| formula | space group | case | functional | remark | substitution energy E_sub [eV] |
|---|---|---|---|---|---|
| LaCuZr2N4 | P2_1/m | Zn_Cu defect, 1-in-4 replacement | PET-MAD-S 1.6 (machine-learned potential) | - | -0.22 |
| pyrite-type PdN2 | - | As_N defect, 1-in-32 replacement | MACE-MPA-0 (machine-learned potential) | - | 0.08 |
| Ca4MgAu | F-43m | Ag_Mg defect, 1-in-4 replacement | MACE-MPA-0 (machine-learned potential) | - | -0.32 |
| Pb7Se5Te2 | C2/m | In substituting for Pb (site 1 of 4), 1 in 21 | HSE | doubtful: it includes the strain energy of another functional's geometry | 0.76 |
| AgCu2TiS4 | I-42m | Se_S defect, 1-in-16 replacement | r2SCAN+rVV10+SOC | doubtful: it includes the strain energy of another functional's geometry | 0.43 |
| Pd2BiTe3 | P-3m1 | I_Te defect, 1-in-18 replacement | optB88-vdW | doubtful: it includes the strain energy of another functional's geometry | -0.03 |
| Ca2IrGaO6 | C2/m | Ge_Ga defect, 1-in-4 replacement | r²SCAN | - | 0.26 |
| Ti5GeSb2 | C2/c | Si_Ge defect, 1-in-4 replacement | LDA | doubtful: it includes the strain energy of another functional's geometry | -0.35 |
| TiCr2 | Fd-3m | Mn_Ti defect, 1-in-8 replacement | SevenNet-l3i5 (machine-learned potential) | - | 0.89 |
| LaYRh2Ge4 | C2/m | Sn_Ge defect (site 2 of 3), 1-in-16 replacement | HSE | - | 0.45 |
| Au | C2/m | Pt_Au defect (site 2 of 2), 1-in-27 replacement | BEEF-vdW | doubtful: it includes the strain energy of another functional's geometry | 0.11 |
| CaCuSb | P63/mmc | Sr substituting for Ca, 1 in 8 | PET-MAD-S 1.6 (machine-learned potential) | - | -0.09 |
| AsP3 | - | Te_As defect in a sheet, 1-in-12 replacement | MACE-MPA-0 (machine-learned potential) | - | 0.49 |
| In4AlAs4Sb | I-4m2 | Ga_Al defect, 1-in-5 replacement | mBEEF | doubtful: it includes the strain energy of another functional's geometry | 0.52 |
| NaYP2O7 | P2_1 | Ge_P defect (site 1 of 2), 1-in-8 replacement | MACE-MPA-0 (machine-learned potential) | - | 3.90 |
| ilmenite-type MgGeO3 | - | Ru_Ge defect, 1-in-8 replacement | HSE | doubtful: it includes the strain energy of another functional's geometry | 2.61 |
| Zr2TaMoC4 | P1 | Nb_Ta defect, 1-in-4 replacement | HSE | doubtful: the cells may differ in a second way, such as a distortion that only some of them made, so their differences needn't come from the stated change | 0.05 |
| V8Ru | I4/mmm | Nb substituting for V (next to 2 Ru and 6 V), 1 in 24 | r2SCAN+rVV10 | - | 0.36 |
| CdZn5SSe5 | P3m1 | In substituting for Zn (site 1 of 5), 1 in 15 | LDA | doubtful: it includes the strain energy of another functional's geometry | 1.44 |
| La2IrRhP2O2 | P-4m2 | Mo substituting for Rh, 1 in 4 | HSE | - | -0.67 |
| CrPt6Au | P4/mmm | Zn_Pt defect (next to 4 Au and 8 Pt), 1-in-24 replacement | GGA-PBEsol | - | -0.97 |
| La2Pd4As3P | P-4m2 | Ag_Pd defect (site 1 of 3), 1-in-16 replacement | PET-MAD-S 1.6 (machine-learned potential) | - | 0.96 |
| Cd2Zn3Te5 | Cm | Cu_Cd defect (site 2 of 2), 1-in-6 replacement | LDA | doubtful: it includes the strain energy of another functional's geometry | 1.00 |
| AuIn2 | Fm-3m | As_Au defect, 1-in-8 replacement | GGA-PBEsol | doubtful | 0.96 |
| Hg2Zn4SeTe5 | Cm | Cd_Hg defect (next to 2 Se and 2 Te), 1-in-6 replacement | mBEEF | doubtful: it includes the strain energy of another functional's geometry | -0.78 |
| ZrInTe | P4/nmm | P substituting for Te, 1 in 8 | HSE | - | 0.44 |
| TaGeTe4 | - | Bi_Ge defect in a sheet, 1-in-6 replacement | BEEF-vdW | doubtful: it includes the strain energy of another functional's geometry | 0.37 |
| Na3ScF6 | P21/c | Cd substituting for Sc, 1 in 4 | BLYP | doubtful: it includes the strain energy of another functional's geometry | 10.31 |
| MoRu3Si2 | P4/mmm | Pt substituting for Ru (13-fold site), 1 in 12 | HSE | - | -0.18 |
| Ag2HgSnSe2Te2 | Fmm2 | Cd_Hg defect, 1-in-4 replacement | LDA | doubtful: it includes the strain energy of another functional's geometry | -0.51 |
| HgZnSe2 | P-4m2 | Cl substituting for Se, 1 in 16 | N12 | doubtful: it includes the strain energy of another functional's geometry | 0.10 |
| AgCd2InS4 | I-42m | Al substituting for In, 1 in 5 | r2SCAN+rVV10 | - | -1.35 |